Calculated properties

Compound; Case; Functional; Remark; Result
hydroxylated m-ZrO2(-111) at a bridging OH coverage of 4.5 nm⁻²; "surface Zr atom (bonded to 6 O, and to F of the adsorbate; 1.6 Å below the adsorbate-free surface's top heavy atom) beside intact adsorbed octafluorocyclobutane, coverage 0.75 per nm²"; r2SCAN ΔSCF on r2SCAN+rVV10 geometries; "its lab check passed, but had no case like this; its calibration, in a metal, may not carry over; less sure for a transition metal in a compound"; BE(Zr 3d5/2) relative to E_vac of the surface prior to adsorption (single-line experimental calibration) 185.88 eV
m-hafnium oxide; complex of a silicon-for-hafnium substitution and a niobium-for-hafnium substitution (SiHf–NbHf), in its lowest form at each charge; DFT-HSE06; "the supercell may bias an open shell's anisotropy; not checked against measurements"; "defect level E(+1/0) − E_v, hydrostatic strain with ΔV/V₀ = -1.5% 4.133 eV; defect level E(+1/0) − E_v, hydrostatic strain with ΔV/V₀ = +1.5% 3.998 eV; ε(+1/0) − E_VBM at -2% biaxial (001) strain 4.216 eV; ε(+1/0) − E_VBM at +2% biaxial (001) strain 3.981 eV; (+1/0) charge transition level above the VBM at -1% strain under uniaxial stress along [100] 4.124 eV; (+1/0) charge transition level above the VBM at +1% strain under uniaxial stress along [100] 3.989 eV"
C dangling bond (backed by three C) near the SiO2/diamond(111) interface; 0.9 Å into the diamond from interface 1; HISS; "one site in one model; the same calculation in HSE06 failed its lab check on Si and SiC"; effective correlation energy U_eff at charge state 0 3.61 eV
gaseous SnMe(OH); name: hydroxo(methyl)tin; binary-encounter-Bethe (BEB) theory on G0W0 levels//ωB97X-D3(BJ); this method missed its lab check; peak total electron-impact ionisation cross-section 9.78 Å²